When F/O/W(110) (10.6 F nm⁻² adsorbed after ½ ML O in threefold hollows with 2×1 order) (1.13 nm² cell) is calculated with r²SCAN+rVV10 (remark: a rebuilt layer, which a real surface needn't reach), the no. of broken back bonds (whole cell) is 8.
When Si cluster model Si(OH)₃-SiH₂F undergoing Si-Si oxidation by aqueous peroxyacetic acid (3 further explicit waters, etchant at 1 mol/L, multistep oxidation) is calculated with PBE0-D3(BJ)/SMD//B3LYP-D4 (remark: this method missed its lab check; in ωB97M-V/SMD it lies below a neighboring minimum, so is no barrier from that side), the ΔG‡(TS1) vs. separated reactants (Si–O formation + H transfer, 25 °C) is 21.8 kJ mol⁻¹.
When the gas-phase dissociative electron attachment e⁻ + SeMe(NHtBu) → SeMe + NHtBu⁻ is calculated with B2GP-PLYP-D3(BJ)//ωB97X-D3(BJ) (remark: not checked against measurements), the thermodynamic threshold energy at 0 K is 1.54 eV.
When interstitial oxygen near the interface between amorphous HfO₂ and the underlying amorphous Al₂O₃ (3.2 Å into the amorphous HfO2 from interface 2, bonded to 1 Al + 1 Hf + 1 O at charge +2, bonded to 1 Al + 2 Hf at charge -2) is calculated with HISS (remark: one site in one model; includes a wider rearrangement of the stack; not converged with the cell's size; its depth differs with its charge; the same calculation in HSE06 missed its lab check), the effective correlation energy U for defect charge q = +1 is 0.74 eV.
We ran r2SCAN on a nearest-neighbor W(Hf)–Hᵢ pair in monoclinic HfO₂ (net spin 0 μB at charge +3 and 1 μB at charge +2) (remark: the pair isn't bound at some charges; such values missed their lab check) and found that its energy released on relaxing charge state +3 from the equilibrium geometry of charge state +2 to its own is 0.83 eV, its mean number of phonons emitted (Huang–Rhys factor) on relaxing in charge state +3 from the charge +2 geometry is 15, its ħΩ (charge +3, +3/+2 configuration coordinate) is 46 meV, its energy released on relaxing charge state +2 from the equilibrium geometry of charge state +3 to its own is 0.86 eV, its mean number of phonons emitted (Huang–Rhys factor) on relaxing in charge state +2 from the charge +3 geometry is 16 and its ħΩ (charge +2, +3/+2 configuration coordinate) is 46 meV.
When Co(CH₂CHCH₂)(CO)₃* → Co(CH₂CHCH₂)(CO)₂* + CO* on Co(0001) is calculated with harmonic transition-state theory on RPBE//rev-vdW-DF2 (remark: it probably has a faster way to split; the saddle is mainly another motion than the bond's breaking), the log10 of the reverse reaction rate per site in s⁻¹ at unit coverages and 300 °C is 5.7 and the log10 γ at 300 °C, γ = reaction probability per gas-surface collision is -5.3.
We ran HSE06 ΔSCF on r²SCAN+rVV10 geometries on a Zr atom (bonded to 4 N, and to 2 O of the surface) of intact adsorbed Zr(NMe2)4 on clean m-ZrO₂(-111) (coverage 0.75 per nm²) (remark: not checked against measurements; at best metastable, as a reacted form is lower; less sure for a transition metal in a compound) and found that its core-level Zr 3d5/2 binding-energy shift relative to Zr bonded to 4 N in gaseous Zr(NMe2)4 is 0.40 eV.
When an O atom (bonded to 2 In and 1 Ga; 3.06 Å from the defect) at an O vacancy holding one H (charge -1; as H on metal; the missing O was bonded to 4 In; nearest metals In at 2.0 Å, In at 2.1 Å, In at 2.3 Å, In at 2.4 Å and In at 3.8 Å) in amorphous oxide of In and Ga in the atomic ratio 1:1 is calculated with LAK on r²SCAN geometries (remark: such values missed their lab check; a learned potential made the glass; it may ionize in a larger cell; metals trap two of the electrons, and in HSE06 such forms are almost never as stable as charge +1), the ¹⁷O QCC (C_Q) is 4.53 MHz.
We ran r²SCAN+rVV10 on the reaction Si-CH3 + CH3OH → Si-OCH3 + CH4 of one molecule with one Si-CH3 bond in Si₃₀C₁₀O₅₅H₃₀ model of organosilicate glass (SiCOH) with a methyl-to-silicon ratio of 1:3 (at one 1.83 Å bond picked for a low transition state, with the attacked Si bonded to 3 O and 1 C, and the leaving C to 3 H and 1 Si at angles of 108°, 112° and 113° to the bond, in the product) (remark: the glass is a bond-switching model) and found that its net Bader charge of the silicon atom under attack is 3.26 e and its Bader effective charge of the O atom originating from the molecule is -1.39 e.
We ran RPBE on a near-interface Si dangling bond backed by three N, Si₃N₄ on GaN(1-100) (4.5 Å into the amorphous Si3N4 from interface 1, total charge 0, reaction: Si• + H2 → Si-H + H) (remark: one path at one site in one model; not checked against measurements) and found that its energy of the separated products relative to the separated reactants is 1.02 eV.
We ran r²SCAN molecular dynamics on the recoil ejection of N from the surface of initially bare Cu(110), then modified (added N: 11.2 per nm²) (kick along the outward normal to the N atom, which has 4 N-Cu bonds to the surface and is outermost, 0.72 nm² cell at 0 K, one trajectory after a recoil of 6.331 eV) and found that its N rise (t = 82.36 fs) is 3.54 angstrom.
We ran ωB97M-V/C-PCM//B3LYP-D4 on the aqueous reaction H2O2 + SiF2(OH)(CH2SiH3) → H2O + SiF2(OH)(OCH2SiH3) (undissociated molecules at 1 mol/L in pure water, no explicit solvent) (remark: checked against only a few measurements) and found that its ΔG of reaction (25 °C) is -298.4 kJ mol⁻¹.
When a nearest-neighbor Be(Ga)–Liᵢ pair in β-Ga₂O₃ (C2/m) (charge +1, spin 1/2, on the Ga site with 4 O at a mean 1.84 Å, about Cs symmetry, nucleus: Ga with 5 O at 1.82 to 1.99 Å and 1 Li at 2.36 Å, 2.35 Å from the atom with the most spin) is calculated with HSE06 (remark: the isotropic part lacks core polarization), the smallest-magnitude principal value of the ⁶⁹Ga hyperfine tensor is -85.0 MHz, the intermediate-magnitude principal value of the ⁶⁹Ga hyperfine tensor is -91.6 MHz and the ⁶⁹Ga principal hyperfine coupling constant (largest in magnitude) is -92.2 MHz.
When the Rh(111) surface carrying 4.0 adsorbed bromine atoms per nm², with no termination before adsorption (0.75 nm² cell) is calculated with r²SCAN+rVV10 (remark: from a provisional projection; r2SCAN+rVV10's magnetism here may be an artefact), the average Br-Rh ICOHP for added Br at an fcc hollow site bonded to 3 Rh is -1.73 eV and the mean ICOBI bond order of the Br–Rh bonds of an fcc-site Br adatom bonded to 3 Rh is 0.27.
When Mn on Ga's site next to interstitial N in wurtzite GaN (P63mc) (charge 0, spin 5/2, about C1 symmetry, nucleus: Mn with 5 N at 1.89 to 2.07 Å, part of the defect and with the most spin) is calculated with PBEsol on HSE06 geometries (remark: transition-metal guests' couplings missed their lab check; a state with opposed spins is lower; not HSE06's ground state; the orbital term is left out, and may be large), the isotropic ⁵⁵Mn HFC a_iso is -72.7 MHz and the ⁵⁵Mn dipolar HFC constant (A∥ − A_iso)/2 is -18.6 MHz.
We ran r²SCAN molecular dynamics on one impact of a neutral 35 eV Ar atom on Mo(110) covered by a half-monolayer O adlayer in threefold hollows, (2×1) periodicity (incident along the normal, on a line that passes 0.97 Å from Mo 0.1 Å below the top and 1.70 Å from Mo at the top, slab at 0 K, depths below the host's highest atom, negative above it) (remark: one trajectory, not a mean) and found that its instantaneous separation r between the projectile and its nearest neighbour at 1 fs is 3.75 angstrom, its instantaneous separation r between the projectile and its nearest neighbour at 6 fs is 3.28 angstrom, its instantaneous separation r between the projectile and its nearest neighbour at 11 fs is 2.88 angstrom, its instantaneous separation r between the projectile and its nearest neighbour at 16 fs is 2.34 angstrom, its instantaneous separation r between the projectile and its nearest neighbour at 21.1 fs is 1.80 angstrom and its instantaneous separation r between the projectile and its nearest neighbour at 25.4 fs is 1.57 angstrom.